crystal, case, functional, remark, "shortest Si···Si separation across the vacancy, charge state +1 [angstrom]", "largest Hirshfeld atomic magnetic moment, on Si, in charge state +1 [μB]"
an O vacancy near the interface of amorphous Al2O3 on amorphous SiO2, "4.7 Å into the amorphous SiO2 from interface 1, at a site bonded to 2 Si", HSE06, one site in one model; the carrier is trapped on other atoms nearby; its rebonding leaves an atom further out short of a bond, 5.61, 0.60
V_O near the SiO2/Si(110) interface, "2-coordinated site (all Si) in amorphous SiO2, 3.4 Å away from interface 2", HSE06, one site in one model; the carrier is trapped on other atoms nearby; its rebonding leaves an atom further out short of a bond, 5.23, 0.52